Computed values

Crystal  System  Functional  Remark  Isotropic ¹³⁹La hyperfine coupling a [MHz]  Axial ¹³⁹La hyperfine coupling b (A∥ = a + 2b) [MHz]
A-La2O3  fluorine-hafnium pair (F_O–Hf_La), charge -1, spin 1/2, on the O site with 6 La at a mean 2.73 Å, about C1 symmetry, nucleus: La with 7 O at 2.30 to 2.90 Å, 3.7 Å from the atom with the most spin  r2SCAN on HSE06 geometries  the cell is far too small for this state; the isotropic part lacks core polarization  18.3  6.52